DFT results

When Cs2Rb2AsI (Cm) is calculated with HSE06 (remark: doubtful: it includes the strain energy of another functional's geometry), the mixing energy relative to Cs4AsI and Rb4AsI in the R-3m structure is 4.017 meV/atom.

When the (100) surface of AgBiSF2 (Cmcm) (7.6 Å film) is calculated with WC, the IP is 6.18 eV.

When the (10-10) facet of hexagonal ZrCu2Ga (P63/mmc, no. 194) (7.2 Å film) is calculated with SG4, the theoretical band-gap energy is 0.00 eV.

We ran rev-vdW-DF2 on monoclinic Hf2Te3Se3 (Pm, no. 6) (remark: doubtful) and found that its mean density of states in a window of roughly ±0.4 eV centred on E_F is 0.248 states/eV per atom.

We ran r2SCAN on a neutral Sn vacancy in Sn2Si5CGe6 (P1) (42-atom cell, from the pure elements) (remark: doubtful) and found that its energy of formation is 3.07 eV.

When a (11-20) film of BaAlSnH (about 11 Å thick (on the ordered crystal's own axes), with Cl for the outermost H) is calculated with PBEsol, the out-of-plane distance between the outermost atoms is 12.26 Å and the substituent–host nearest-neighbor distance in the film is 2.271 Å.

We ran MACE-MPA-0 (machine-learned potential) on cubic Ca12Sn3SiO4 (Im-3m, no. 229) and found that its Hill shear modulus is 43.55 GPa, its VRH Young's modulus is 105.2 GPa, its highest Γ-point phonon frequency of the simulation cell is 311.3 1/cm, its mixing energy relative to Ca3SnO and Ca3SiO in the Pm-3m structure is -0.212 meV/atom, its isotropic Poisson ratio (VRH) is 0.208 and its longitudinal sound speed in the polycrystalline material is 5.905 km s⁻¹.

We ran vdW-DF3-opt1 on Zr substituting for Hf (14-fold site) in Hf6NiGa2 (P-62m) (16.7% Zr) and found that its mean density of states in a window of roughly ±0.4 eV centred on E_F is 0.964 states/eV per atom.

When a Mn-for-vanadium substitution (Mn_V) in cubic NbVW2 (F-43m, no. 216) (1 in 8) is calculated with r2SCAN, the mean density of states in a window of roughly ±0.4 eV centred on E_F is 0.766 states/eV per atom.

We ran PBEsol+SOC on Fe2PtPd (P4/mmm) and found that its total magnetic moment per atom is 1.60 μB per atom.

When a La-for-Ba substitution (LaBa) in rhombohedral BaCaPtAl (R3m, no. 160) (1 in 7) is calculated with HSEsol, the mean density of states in a window of roughly ±0.4 eV centred on E_F is 0.722 states/eV per atom.

We ran PBEsol on a Se-for-P substitution (SeP) (site 2 of 2) in orthorhombic La4P3F (Cmmm, no. 65) (1 in 12) and found that its mean density of states in a window of roughly ±0.4 eV centred on E_F is 0.433 states/eV per atom.

We ran vdW-DF3-opt1 on sodium replacing cobalt in CoSn2 (cobalt distannide) (I4/mcm, No. 140) (sublattice concentration 1/8) and found that its mean density of states in a window of roughly ±0.4 eV centred on E_F is 0.594 states/eV per atom.

We ran PBEsol on Hf substituting for Sc in Sc2In2AlN5 (R-3m) (1 in 8) and found that its ΔE_sub is 0.71 eV.

When the (100) facet of tetragonal TaMo (P4/nmm, no. 129) (6.4 Å film) is calculated with PBEsol, the electron work function is 4.07 eV.

We ran HSE06 on the (0001) facet of hexagonal IrZn2Ge (P63/mmc, no. 194) (12.3 Å film) and found that its mean density of states in a window of roughly ±0.2 eV centred on E_F is 0.165 states/eV per atom.

We ran optB88-vdW on hexagonal In3Ga4Ge2 (P-62m, no. 189) and found that its mean density of states in a window of roughly ±0.2 eV centred on E_F is 0.386 states/eV per atom.

When the (100) facet of orthorhombic SrInP (Pnma, no. 62) (7.4 Å film) is calculated with LDA, the mean density of states in a window of roughly ±0.2 eV centred on E_F is 0.400 states/eV per atom.

When Pd substituting for Mo in A15 Mo3Pt (Pm-3n) (8.33% Pd) is calculated with HSE06 (remark: doubtful), the mean density of states in a window of roughly ±0.4 eV centred on E_F is 0.612 states/eV per atom.

We ran BEEF-vdW on the (010) surface of Mg2La3Au3Sn (Amm2) (19.6 Å film) and found that its mean density of states in a window of roughly ±0.2 eV centred on E_F is 0.773 states/eV per atom.

When triclinic FePt2Sn4 (P-1, no. 2) is calculated with r2SCAN, the length of lattice vector a is 4.310 Å, the b-axis length is 4.329 Å and the unit-cell parameter c is 9.396 Å.

When monoclinic Rb2CaBr4 (C2/m, no. 12) is calculated with HLE17 (remark: doubtful), the electron effective mass m* is 1.53 m0.

When the (11-20) facet of trigonal SrRuFeO6 (P312, no. 149) (10.1 Å film) is calculated with PET-OMat-S (machine-learned potential), the surface energy γ is 0.42 J/m^2.

We ran HISS on the (100) facet of orthorhombic In3GaAlSb5 (Imm2, no. 44) (9.0 Å film) and found that its IP is 5.15 eV.

When a Ti-for-Sc substitution (TiSc) in tetragonal ScGeTaO6 (P42nm, no. 102) (1 in 4) is calculated with r2SCAN+D3(BJ), the total spin magnetic moment of the cell is 1 Bohr magnetons and the largest on-site spin moment is 0.582 Bohr magnetons.

When the (11-20) facet of trigonal Cd2SnS2Se (P3m1, no. 156) (7.9 Å film) is calculated with HSE06, the IP is 4.97 eV.

When an As-for-In substitution (AsIn) in Ni3Sn-type Ti3In (25% As) is calculated with rSCAN, the mean density of states in a window of roughly ±0.4 eV centred on E_F is 1.047 states/eV per atom.

We ran r2SCAN on orthorhombic HfTa2Rh3Zn6 (Cmm2, no. 35) and found that its transverse sound velocity v_t of the polycrystalline aggregate is 2.345 km s⁻¹ and its θ_D from the mean sound velocity is 316.4 K.

When Ga substituting for Zn (site 2 of 3) in Mg3Cd2Zn3Se8 (Pm) (1 in 6) is calculated with r2SCAN (remark: doubtful: the moment doesn't fit the electron count, so bands are partly filled on this k-mesh), the total spin magnetic moment of the cell is 0.667 Bohr magnetons and the largest on-site spin moment is 0.170 Bohr magnetons.

We ran HSE06 on Li5CuO4 (C2/m) and found that its length of lattice vector a is 4.604 Å, its b-axis length is 9.147 Å and its unit-cell parameter c is 4.589 Å.

When a (110) film of Pd3In2Sb (about 12 Å thick (on the ordered crystal's own axes), with Tl for the outermost In) is calculated with MS-PBEl, the mean density of states in a window of roughly ±0.2 eV centred on E_F is 0.451 states/eV per atom.

We ran r2SCAN on the (100) facet of tetragonal LaRuPdSi2 (I-4m2, no. 119) (10.3 Å film) and found that its surface energy γ is 1.62 J/m^2.